First-principles data

| crystal | symmetry | case | theory | remark | result |
|---|---|---|---|---|---|
| YAsTe | P4/nmm, no. 129 | neutral Y-on-Te antisite (Y$_\text{Te}$), 48-atom simulation cell | HISS | doubtful: the cells may differ in a second way, such as a distortion that only some of them made, so their differences needn't come from the stated change | density of electronic states g(E) within roughly 0.4 eV on either side of the Fermi level 0.139 states/eV per atom |
| TaCo2Cu | Fm-3m | - | DFT (LDA) | - | density of electronic states g(E) within roughly 0.4 eV on either side of the Fermi level 0.534 states/eV per atom |
| HfAuZn$_4$ | P6/mmm, no. 191 | neutral Zn-on-Hf antisite (Zn$_\text{Hf}$), 36-atom simulation cell | DFT-HSE06 | - | density of electronic states g(E) within roughly 0.4 eV on either side of the Fermi level 0.270 states/eV per atom |
| WGeSi | Fmm2, no. 42 | - | MGGAC | - | density of electronic states g(E) within roughly 0.4 eV on either side of the Fermi level 0.149 states/eV per atom |
| AuMn₂CrN | P2 | antimony incorporated on the gold sublattice (Sb_Au), 1 in 6 | DFT-r2SCAN | - | density of electronic states g(E) within roughly 0.4 eV on either side of the Fermi level 0.415 states/eV per atom; cell spin magnetic moment 0.045 μ_B; maximum site-projected spin moment 3.601 μ_B |
| WMo$_5$C$_3$ | Cm, no. 8 | neutral C vacancy (V$_\text{C}$) (next to 4 Mo and 2 W), 36-atom simulation cell | HSE12s | - | density of electronic states g(E) within roughly 0.4 eV on either side of the Fermi level 0.396 states/eV per atom |
| Ca2Ni4InSb3 | P-4m2 | neutral Sb-on-Ni antisite (site 2 of 3), 30-atom cell | MS-PBEl | - | density of electronic states g(E) within roughly 0.4 eV on either side of the Fermi level 0.454 states/eV per atom |
| Mo$_4$Ge$_3$Si$_5$ | P4mm, no. 99 | - | DFT (LDA) | - | density of electronic states g(E) within roughly 0.4 eV on either side of the Fermi level 0.171 states/eV per atom |
| Y$_2$Sc$_4$AsS$_5$ | P1, no. 1 | - | DFT-PBEsol | - | density of electronic states g(E) within roughly 0.4 eV on either side of the Fermi level 0.463 states/eV per atom; arithmetic mean of the Voigt and Reuss shear moduli 55.59 GPa; Young's modulus E in the Hill approximation 141.1 GPa; highest phonon frequency at q = 0 for the cell used in the calculation 336.8 1/cm; formation energy referenced to the C2/m phases of Sc$_6$AsS$_5$ and Y$_6$AsS$_5$ 20.98 meV per atom; Poisson's ratio (Voigt–Reuss–Hill average) 0.269 |
| AuAg2In | I4/mmm | Pb substituting for Ag, 1 in 18 | DFT-HSE06 | - | density of electronic states g(E) within roughly 0.4 eV on either side of the Fermi level 0.241 states/eV per atom |
| Nb$_3$GaC$_2$ | P6$_3$/mmc, no. 194 | Sc-for-Nb substitution (Sc$_\text{Nb}$) (3-fold site), 1 out of 24 | r2SCAN+SOC | - | density of electronic states g(E) within roughly 0.4 eV on either side of the Fermi level 0.316 states/eV per atom |
| Ag$_3$VF$_8$ | C222, no. 21 | - | DFT (LDA) | - | density of electronic states g(E) within roughly 0.4 eV on either side of the Fermi level 0.511 states/eV per atom |
| Ti$_2$NbCo$_3$ | C2/c, no. 15 | vanadium-for-Nb substitution, 1 out of 4 | DFT-r2SCAN | - | density of electronic states g(E) within roughly 0.4 eV on either side of the Fermi level 0.715 states/eV per atom |
| TiNbCo$_4$Al$_2$ | P$\bar{4}$m2, no. 115 | Ta-for-Nb substitution (Ta$_\text{Nb}$), 1 out of 4 | DFT-HSE06 | - | density of electronic states g(E) within roughly 0.4 eV on either side of the Fermi level 0.564 states/eV per atom |
| WCr$_4$Ga | F$\bar{4}$3m, no. 216 | Mo-for-Cr substitution (Mo$_\text{Cr}$), 1 out of 16 | DFT-PBEsol | - | density of electronic states g(E) within roughly 0.4 eV on either side of the Fermi level 0.728 states/eV per atom |
| Hf5TiN5 | C2/m | neutral N vacancy (site 3 of 3), 33-atom cell | DFT-PBEsol | - | density of electronic states g(E) within roughly 0.4 eV on either side of the Fermi level 0.419 states/eV per atom |